DFT results

Q: What does optB88-vdW//r²SCAN+rVV10 give for the reaction Hf(MeCp)2Me(OMe) → Hf(MeCp)2(OMe)* + Me* (Hf(MeCp)2Me(OMe) = methoxo(methyl)bis(methylcyclopentadienyl)hafnium) on W (110), bare (simulation cell cross-section 1.13 nm²) (remark: not checked against measurements)?
A: The reaction energy from the separated reactants to the adsorbed products, with the surface annealed is -3.50 eV.

Q: What does r²SCAN+rVV10 give for the etch step F2(g) → F (on 1 Hf and 1 O) + F (on 2 Hf) (F2 breaking its F-F bond) on bare monoclinic HfO2(001) (1.06 nm² cell) (remark: not checked against measurements; the surface is metastable, as it has a lower form)?
A: The reaction energy ΔEr from the isolated reactants to the product is -4.07 eV.

Task: estimate the r²SCAN+rVV10 result for the reaction Ru(EtCp)2 → C14H17Ru* + H* (by C-H scission; Ru(EtCp)2 = bis(ethylcyclopentadienyl)ruthenium) at a full inhibitor layer of butylamine (bound by BuNH2 → C4H10N* + ½ H2; 2.5 per nm²), less one molecule per cell, on Ru (0001), bare (simulation cell cross-section 1.57 nm²) (remark: not checked against measurements; the inhibitors move aside, over an unknown barrier).
Answer: reaction energy from the separated reactants to the adsorbed products -2.84 eV

Task: estimate the rev-vdW-DF2 result for the reaction MoCp2Cl2* + Al(CH3)2* → MoCp2Cl* + Al(CH3)2Cl* on Mo(110) (remark: this method puts whole depositions too far uphill).
Answer: energy of reaction with all species adsorbed separately -2.86 eV

Task: estimate the HSE06-D3(BJ)//r²SCAN+rVV10 result for the reaction Ru(chd)(CO)3 → Ru(chd)(CO)2* + CO (Ru(chd)(CO)3 = tricarbonyl(1,3-cyclohexadiene)ruthenium) at a full inhibitor layer of trimethoxy(propyl)silane (bound by Si(nPr)(OMe)3 + H* → SiC5H13O2* + CH4O; 2.8 per nm²), less one molecule per cell, on amorphous SiO₂ surface bearing 4.1 OH groups per nm² (simulation cell cross-section 1.45 nm²) (remark: not checked against measurements; one patch of a glass that a learned potential made; the slab has a lower form).
Answer: reaction energy from the separated reactants to the adsorbed products 0.84 eV

Q: What does RPBE//rev-vdW-DF2 give for the surface reaction NHNH_ads → NHN_ads + H_ads on single-crystal Pt(111) (remark: not checked against measurements)?
A: The energy of reaction with all species adsorbed separately is -0.33 eV.

Q: What does optB88-vdW//rev-vdW-DF2 give for scission of C₂H₅* into C₂H₄* and H* on the (100) face of the δ phase of Ni₂Si terminated by Ni (axes b < a < c) (remark: not checked against measurements)?
A: The energy of reaction with all species adsorbed separately is -0.11 eV.

Q: What does r²SCAN+rVV10//rev-vdW-DF2 give for acac* + NH₃* → Hacac* + NH₂* on Rh(111) (Hacac: acetylacetone (enol), acac: acetylacetonate) (remark: not checked against measurements; the slab's lower magnetic state isn't used)?
A: The energy of reaction with all species adsorbed separately is 0.23 eV.

Task: estimate the RPBE//rev-vdW-DF2 result for CH₃CHCH(a) → CH₃CCH(a) + H(a) on the Si-terminated (112) face of the tetragonal polymorph of MoSi₂ (remark: not checked against measurements).
Answer: energy of reaction with all species adsorbed separately 0.46 eV

Q: What does HSE06-D3(BJ)//r²SCAN+rVV10 give for the reaction Mo(CO)6 → Mo(CO)5* + CO at a full inhibitor layer of trichloro(propyl)silane (bound by Si(nPr)Cl3 + H* → SiC3H7Cl2* + HCl; 2.7 per nm²), less one molecule per cell, on amorphous Al₂O₃ surface bearing 7.2 OH groups per nm² (simulation cell cross-section 1.11 nm²) (remark: not checked against measurements; one patch of a glass that a learned potential made; the separated products may be too high; the slab has a lower form)?
A: The E(separated products) − E(separated reactants) is 0.31 eV.

Q: What does r²SCAN+rVV10 give for the reaction Hf(MeCp)2Me(OMe) → Hf(MeCp)2(OMe)* + Me* (Hf(MeCp)2Me(OMe) = methoxo(methyl)bis(methylcyclopentadienyl)hafnium) at a full inhibitor layer of ethanol (bound by EtOH → C2H5O* + ½ H2; 4.7 per nm²) on Cu (111), bare (simulation cell cross-section 1.48 nm²) (remark: not checked against measurements; a product has no bond to the surface, and might desorb; the inhibitors move aside, over an unknown barrier)?
A: The reaction energy from the separated reactants to the adsorbed products is 0.65 eV.

Q: What does rev-vdW-DF2 give for the elementary step CNH₂* → CNH* + H* on the Ru/Si-terminated (110) surface of RuSi in the CsCl structure type (remark: not checked against measurements)?
A: The energy of reaction with all species adsorbed separately is 0.25 eV.